r²SCAN predicts that the Al₃Sc(111)/Ru(0001) coincidence interface containing interstitial boron (one solute per 0.87 nm² of interface, lattice-matched at 3:13 surface cells with a 16.1° twist, mismatch strain of 2.7% and 2.7% taken up by Ru) (remark: not checked against measurements; an idealized interface, with no sites tried inside the Ru; the conductor would break within itself first) has a surface segregation energy of an interstitial solute from bulk Al₃Sc onto the Al₃Sc fracture surface (< 0 when bound) of -1.04 eV.